Formula	Symmetry	System	Theory	Remark	Electron affinity [eV]
InSb3Te6	Cm	sheet, 1 layer	LDA	doubtful	4.80
monoclinic Sn3S2Se4	Cm, monoclinic	two-dimensional (2D) nanosheet, 2 monolayers	PBEsol	doubtful	5.22